Compound & Symmetry & System & Functional & EA [eV] \\
\hline
Ca2GeS4 & Pnma & (010) surface, ending in half a plane of Ca over S, from the bulk band edges & HSE06 hybrid DFT & 2.18 \\
Bi3TaO7 & C2221 & (001) surface, ending in O over O and BiTa, from the bulk band edges & HSE06 hybrid DFT & 2.91 \\
Ga2 Ge1 N4 Zn1(110) surface & I$\bar{4}$2m, #121 & outermost layer ZnGeN$_2$, subsurface N, from the bulk band edges & r2SCAN meta-GGA & 4.04 \\
F6 Sr1 Zn2(10$\bar{1}$1) surface & P$\bar{3}$1m, #162 & outermost layer F, subsurface F and Zn, from the bulk band edges & HSE06 hybrid DFT & 2.36 \\